r2SCAN predicts that La2In3 in Fdd2 has a ΔH$_{f}$ of -0.66 eV atom⁻¹.
r2SCAN+rVV10 gives KLiAgI$_{3}$ in #11 an average volume per atom of 33.9 Å³/atom.
r2SCAN+U predicts that Ba8V7O22 in C2/m has a b-axis electron effective mass of 3.5 mₑ and an electron mass parallel to the a-axis of 22 mₑ.
r2SCAN predicts that La$_{3}$Au$_{2}$Ga$_{3}$ in #63 has an average Bader volume of La of 23.8 Å³, an average Bader volume of Au of 28.2 Å³ and an average Bader volume of Ga of 23.6 Å³.